When the neutral H interstitial in Ca2SnS4 (Pbam, No. 55) (28-atom supercell, referenced to the pure elements) is calculated with HSE06 (remark: doubtful: it includes the strain energy of another functional's geometry), the E_form is 0.93 eV.
We ran r2SCAN on a neutral O vacancy (site 1 of 4) in σ-Ni2P2O7 (P21/c) (44-atom cell, from the pure elements) (remark: not the ground state) and found that its E_form is 4.00 eV.
We ran r2SCAN on a neutral vacant Al site in LaIrAl (Pnma, No. 62) (24-atom supercell, referenced to the pure elements) and found that its E_form is 2.11 eV.
When a neutral vacant Pd site in Ba2Pd3In (R-3m, No. 166) (24-atom supercell, referenced to the pure elements) is calculated with r2SCAN+SOC (remark: doubtful: it includes the strain energy of another functional's geometry), the E_form is 1.17 eV.
We ran AM05 on a neutral vacant Si site in MgTl2SiTe4 (I-42m, No. 121) (32-atom supercell, referenced to the pure elements) (remark: doubtful: it includes the strain energy of another functional's geometry) and found that its E_form is 2.29 eV.
When a neutral Br vacancy (next to 2 K, 3 Rb and 1 Tl) in Rb2KTlBr4 (P2/m) (32-atom cell, from the pure elements) is calculated with r2SCAN, the E_form is 4.18 eV.
We ran rVV10 on a neutral vacant Hf site (site 3 of 4) in Hf4SnSe9Te (Cm, No. 8) (30-atom supercell, referenced to the pure elements) (remark: doubtful: the cell, or its vacuum, may be too small for this result) and found that its E_form is 5.45 eV.
When a neutral Ru-on-Al antisite (site 2 of 3) in Ru2CoNi2Al3 (R3m) (32-atom cell, from the pure elements) is calculated with N12 (remark: doubtful: it includes the strain energy of another functional's geometry), the E_form is 2.85 eV.